Within HSEsol, Sr2AsCl (R-3m) is found to have a calculated least direct gap of 2.00 eV, a density of 3.91 g/cm³ and an energy above competing phases of 14 meV/atom.
Within PBE, tetragonal Ta3W5Ni2 (P4mm) is found to have a density of 16.74 g/cm³, an energy above competing phases of 16 meV/atom, a cohesive energy of 7.74 eV/atom and a states at Fermi level of 0.49 per eV per atom.
hexagonal CsNbCl6 (P63mc) was studied in PBE, where its density equals 2.38 g/cm³ and its cohesive energy equals 3.60 eV/atom.
rhombohedral Mn4O7 (R-3) was studied in r²SCAN+U, where its formation energy equals -1.89 eV per atom.